Simulation summary

r2SCAN run on ordered IrSn0.5Si0.5 (Pmmn, orthorhombic) finished: electrons per atom (filled shells, Si 3p) = 2.6, band centre from the Fermi level (filled shells, Si 3p) = -5.00 eV
r2SCAN run on RbY(SO4)2 (P2/c, monoclinic) finished: mean Bader charge (Rb) = 0.92 e, mean Bader charge (Y) = 2.36 e, mean Bader charge (S) = 4.08 e, mean Bader charge (O) = -1.43 e
r2SCAN run on AgIrSbO6 (P-31c, trigonal) finished: bulk modulus = 88 GPa
r2SCAN run on NH4BePO4 (Pna21, orthorhombic) finished: distance to the next valence band = 0.03 eV
r2SCAN+rVV10 run on RbCeCdTe3 (Cmcm, orthorhombic) finished: electrons per atom (filled shells, Rb 4p) = 6.0, band centre from the valence band top (filled shells, Rb 4p) = -11.60 eV, electrons per atom (filled shells, Ce 5d) = 1.9, electrons per atom (filled shells, Ce 4f) = 1.3, band centre from the valence band top (filled shells, Ce 4f) = -0.16 eV, electrons per atom (filled shells, Cd 4d) = 10
r2SCAN run on Pd2Au (C2/c) finished: site moments (Pd) = 0.16 μB
r2SCAN+rVV10 run on RbHoSnTe3 (P21/m, monoclinic) finished: electron mass (along b) = 0.14 m_e, electron mass (at 4° from a) = 0.96 m_e, electron mass (at 4° from the normal to the ab plane) = 5.8 m_e
r2SCAN+U run on SnV2(PO4)3 (C2, monoclinic) finished: nearest neighbours (P–O) = 1.51 Å, nearest neighbours (V–O) = 1.81 Å, nearest neighbours (Sn–O) = 2.22 Å
r2SCAN run on AgCrSe2 (P-3m1, trigonal) finished: effective density of valence states at 300 K = 4e+19 per cm³, distance to the next valence band of its spin = 0.00 eV, distance to the valence top of the other spin = 0.09 eV
r2SCAN+rVV10 run on C13H16N2O3 (P-1) finished: nearest neighbours (H–O) = 0.98 Å, nearest neighbours (H–N) = 1.01 Å, nearest neighbours (C–H) = 1.08 Å, nearest neighbours (C–O) = 1.28 Å, nearest neighbours (C–N) = 1.36 Å
r2SCAN+rVV10 run on Tl4Sc3NpTe8 (R-3m, rhombohedral) finished: sizes of spin moments (with spin-orbit coupling, Np) = 3.64 μB
r2SCAN run on Zr2NbB6 (P6/mmm, hexagonal) finished: quadrupole coupling size (Nb) = 14.8 MHz, highest NQR line (Nb) = 2.46 MHz
r2SCAN+rVV10 shifted to the HSE06 gap run on POF (Pna21, orthorhombic) finished: refractive index at 589 nm (along a) = 1.66, refractive index at 589 nm (along b) = 1.59, refractive index at 589 nm (along c) = 1.72
r2SCAN run on Ti2PdSb (P4/mmm, tetragonal) finished: resistivity times mean free path along worst axis = 112 ×10⁻¹⁶ Ω m²
r2SCAN run on MgCu2Si2 (I4/mmm, tetragonal) finished: colour CIELAB (L*) = 74, colour CIELAB (a*) = -6, colour CIELAB (b*) = 6, colour CIELAB (C*) = 8
r2SCAN run on Rh4AuGa3 (P4/mmm, tetragonal) finished: formation energy = -0.50 eV per atom